Computed values

When palladium copper telluride (Pd6Cu5Te) in #71 is calculated with r²SCAN, the DOS(E_F) is 0.32 per eV per atom.
When AlC2PTa4 in #187 is calculated with r²SCAN, the DOS(E_F) is 0.35 per eV per atom.
When AsGe3La8Te4 in #166 is calculated with r2SCAN+rVV10, the DOS(E_F) is 0.20 per eV per atom.
We ran r²SCAN on Pd2PtAu intermetallic in #166 and found that its DOS(E_F) is 1.12 per eV per atom.
When Y2Rh3Ir3B4 in P2/m is calculated with r²SCAN, the DOS(E_F) is 0.34 per eV per atom.
We ran r²SCAN on TiTa2Sn intermetallic in #123 and found that its DOS(E_F) is 0.72 per eV per atom.
We ran r²SCAN on Sc2Ta4C3P3 in C2/c and found that its DOS(E_F) is 0.26 per eV per atom.
We ran r²SCAN on iron platinum phosphide (Fe3PtP8) in #10 and found that its DOS(E_F) is 0.14 per eV per atom.
We ran r²SCAN on palladium copper germanide (PdCu6Ge2) in #71 and found that its DOS(E_F) is 0.23 per eV per atom.
When Sc2In3 in Fdd2 is calculated with r²SCAN, the DOS(E_F) is 0.68 per eV per atom.
When calcium copper manganese selenide (CaCuMnSe3) in #11 is calculated with r²SCAN, the DOS(E_F) is 0.50 per eV per atom.
We ran r²SCAN on Mg4Pd3Zn intermetallic in #123 and found that its DOS(E_F) is 0.31 per eV per atom.
When nickel gallium sulfide (NiGaS2) in #160 is calculated with r²SCAN, the DOS(E_F) is 0.40 per eV per atom.
When TiTaMnCo intermetallic in #99 is calculated with r²SCAN, the DOS(E_F) is 0.60 per eV per atom.
When Mg2RhAl6 in P-3m1 is calculated with r²SCAN, the DOS(E_F) is 0.32 per eV per atom.
We ran r²SCAN on yttrium palladium platinum silicide (Y2Pd2Pt4Si) in #139 and found that its DOS(E_F) is 0.41 per eV per atom.